First-principles data

r2SCAN+rVV10 run on Cs2TaSI5 [I4mm] finished: quadrupole coupling size (Ta) = 2099 MHz, highest NQR line (Ta) = 450 MHz, field gradient Vzz (S) = -7.42 ×10²¹ V/m², field gradient's asymmetry (S) = 0.00, quadrupole coupling size (S) = 12.4 MHz, highest NQR line (S) = 6.22 MHz
r2SCAN+U run on MnCr2TiO6 [R3] finished: calculated least direct gap slope with log volume = 3.37 eV, log moment slope with log volume = 0.22, hydrostatic bulk modulus = 208 GPa